## O vacancy near the amorphous ZrO2/amorphous Al2O3 interface, 0.6 Å into the amorphous ZrO2 from interface 1, total charge 0, reaction: the O vacancy + H2 → 2 H on its cations
r²SCAN+rVV10 results
remark: one path at one site in one model; the H2 is bound to the site; an end point may not be fully relaxed; not checked against measurements
final-state energy relative to the isolated neutral site and gas-phase H2: -0.74 eV

## regular aluminum–oxygen bond near the interface of amorphous Al2O3 on SnO(001), 0.4 Å into the amorphous Al2O3 from interface 1, total charge 0, reaction: Al-O + H2 → Al-H + H-O
RPBE results
remark: one path at one site in one model; an end point may not be fully relaxed; may include a change elsewhere in the stack; the products have a lower arrangement; not checked against measurements
final-state energy relative to the isolated neutral site and gas-phase H2: 1.82 eV